Task: estimate the r²SCAN result for the (010) surface of orthorhombic Cu$_3$SbTe$_4$ (#31) (film thickness 14.6 Å).
Answer: mean NN distance 2.573 angstrom, slab thickness between the outermost nuclei 12.74 angstrom and minimum interatomic distance 2.468 angstrom

Q: What does r²SCAN give for the (010) surface of orthorhombic InAlBSb$_3$ (#44) (film thickness 4.2 Å)?
A: The VBM depth below vacuum is 4.60 eV.

Q: What does r²SCAN give for a neutral Zn-on-Ge antisite (site 1 of 3) in Sr2Zn3SnGe4 (P-4m2) (30-atom cell)?
A: The average outward relaxation of the first-neighbor shell around the defect is -0.026 angstrom and the max. displacement of host atoms is 0.100 angstrom.

Q: What does GGA-PBEsol give for Cu substituting for Ni in NiF2 (Cmmm) (1 in 8) (remark: doubtful: it relaxed to a cell whose proportions differ from the given one's by over 8%)?
A: The energy of substitution is 0.60 eV.

Task: estimate the r²SCAN result for orthorhombic Ca$_2$PtO$_4$ (calcium platinum oxide) (#55).
Answer: formation enthalpy -2.24 eV per atom

Task: estimate the SCAN+rVV10 result for a (111) film of Mg3Ga (about 12 Å thick, with Y for the outermost Ga).
Answer: theoretical bandgap 0.00 eV

Task: estimate the r²SCAN result for the (001) surface of PdNi2Sn4 (C2/m) (5.1 Å film).
Answer: theoretical bandgap 0.00 eV

Task: estimate the HSE result for the RuHfPb2O6 (100) surface (#87) (11.3 Å thick film) (remark: doubtful: the cell may not be fully relaxed).
Answer: EA 4.15 eV

Task: estimate the r²SCAN result for Na substituting for Zr in ZrRu3C (Pm-3m) (1 in 8).
Answer: energy of substitution 3.51 eV

Task: estimate the SCAN+rVV10 result for orthorhombic Rb$_2$Li$_2$ZnCdSe$_4$ (#21).
Answer: formation enthalpy -1.21 eV per atom

Task: estimate the r²SCAN result for Sc8TeSe7 (C2/m).
Answer: mean atomic volume 21.2 Å3/atom

Q: What does TASK give for the (100) surface of tetragonal HfGeSe (#129) (film thickness 14.7 Å)?
A: The work function is 4.06 eV.